formula  system  functional  remark  result
adsorbate-free Cu(111)  Si atom (bonded to 3 N and C) of intact adsorbed SiMe(NMe2)3, coverage 1.14 per nm²  r2SCAN on r2SCAN+rVV10 geometries  -  net Bader charge of the silicon atom in the ground state 2.98 e
gaseous Mo(CH3CH(CH3)O)Br3  -  PW6B95-D3(BJ)//ωB97X-D3(BJ)  the singlet is spin-contaminated, so the true gap may be twice this  E(singlet) − E(triplet) 31.0 kJ/mol
one F atom on suspended graphene with a hexagonal hexavacancy whose 6 edge carbons are substituted with N  where it lands  RPBE-D3(0) on r2SCAN+rVV10 geometries  -  total magnetic moment 0.85 Bohr magnetons
the reaction HCOOH* + Cl* → HCOO* + HCl* on Ru(0001) precovered with 5.9 Cl per nm²  1.02 nm² cell  r2SCAN+rVV10//rev-vdW-DF2  not checked against measurements  energy of reaction with all species adsorbed separately 0.28 eV
amorphous phase of LaAlO3  one N2 molecule, at one cell's bottleneck, in a ring of 2 Al, 2 La and 4 O atoms, centred 1.66 Å from the nearest atom of the undisturbed glass, closest contact N to O 2.46 Å  r2SCAN on r2SCAN+rVV10 geometries  not checked against measurements; a learned potential made the glass; bonds of the glass change; a lower path may be missing  overall permeation barrier along the optimal minimum-energy path (MEP) through the glass, referenced to the isolated gas species 3.62 eV; overall diffusion barrier along the optimal minimum-energy path (MEP) through the glass, referenced to the lowest-energy site 2.25 eV
amorphous mixed oxide of indium, gallium and zinc in the atomic proportions 5:1:3  O atom (neighbours Zn at 1.90 Å (which has 4 O), Zn at 2.01 Å (4 O), Zn at 2.03 Å (4 O), In at 2.29 Å (5 O); 3.36 Å from the defect) at an O vacancy (charge +2; the missing O was bonded to 2 In and 2 Zn; nearest metals In at 2.1 Å, Zn at 2.4 Å, In at 2.6 Å, Zn at 2.8 Å and Zn at 2.8 Å), 1 eV broadening, energy scale calibrated to ZnO's measured peak  LAK with a full core hole on r2SCAN geometries  such values missed their lab check; a learned potential made the glass; includes a lasting rearrangement of the glass  X-ray absorption onset E_onset at the O K edge (0.25 Mb criterion) 531.50 eV; centre of gravity of the oxygen K-edge X-ray absorption spectrum over 528–548 eV 538.46 eV; X-ray absorption peak energy Ep (O K edge, 1st of 3 peaks) 533.5 eV; E_peak (O K-edge XAS, 2nd of 3 peaks) 536.9 eV; hν at O K-edge XAS peak 3 of 3 547.0 eV
fluorinated α-Al2O3(0001) slab with a terminal F density of 5.1 nm⁻² and a bridging F density of 5.1 nm⁻²  etch step *AlF2 + HCl(g) → *AlF2-Cl + H (on 1 O) (HCl splitting its H-Cl bond), 1.37 nm² cell  r2SCAN+rVV10  -  Δμz per cell (surface with adsorbed products − initial surface, z pointing out of the surface) 0.03 e Å
(Mg, Zr)-codoped w-AlN with Mg on 16.7% and Zr on 16.7% of cation sites  (0001) film at +1% biaxial strain, one quasi-random Al32Mg8Zr8N48 cell, lowest unconstrained path found for polarization reversal in 48 formula units  LDA  not checked against measurements  energy barrier for polarization reversal 54.7 meV per formula unit